When LuCr4Al8 in I4/mmm is calculated with mBEEF (remark: doubtful), the maximum local spin moment is 1.102 μ_B.
We ran DFT-PBEsol on tetragonal double perovskite barium holmium tantalate and found that its maximum local spin moment is 3.838 μ_B.
We ran DFT-r2SCAN on a neutral Se antisite on the Ga site in YGaSe2 in R-3m (calculated in a cell of 28 atoms) (remark: doubtful) and found that its maximum local spin moment is 1.244 μ_B.
We ran DFT-PBEsol on a (010)-oriented SrAgVTe3 surface in P21/m (8.4 Å thick) and found that its maximum local spin moment is 2.223 μ_B.